DFT results

At the r2SCAN level, orthorhombic Li<sub>2</sub>BeO<sub>2</sub> (lithium beryllium oxide) (Ibam, no. 72) shows a density of 2.41 g/cm³, an energy relative to competing phases of 47 meV/atom and an E<sub>coh</sub> of 4.87 eV/atom.